compound & system & theory & remark & F 1s binding energy (referenced to the vacuum level of the adsorbate-free surface, calibrated to one measured line) [eV] \\
\hline
pristine (-111) facet of m-HfO$_{2}$ & F atom (in C4F5; bonded to C; F-C 1.30 Å; one of 2 alike) of reacted hexafluorobutadiene (split into C4F5 (on Hf and O) and F (on Hf)), areal coverage of 0.76 per square nanometer & HSE06 ΔSCF on r²SCAN+rVV10 geometries & its lab check passed, but had no case like this; other products may be lower & 693.68 \\
hydroxyl-covered monoclinic ZrO$_{2}$(-111) with a bridging OH density of 4.5 × 10¹⁴ cm⁻² & F atom (bonded to Zr of the surface; F-surface Zr 2.20 Å) of reacted NF3 (split into NO (with O from the slab, with no bond to the surface) and 3 × F (on Zr)), areal coverage of 0.75 per square nanometer & r²SCAN ΔSCF on r²SCAN+rVV10 geometries & its lab check passed, but had no case like this; other products may be lower; less sure, as electrons probably drifted into a level that the hole pulls down & 688.76 \\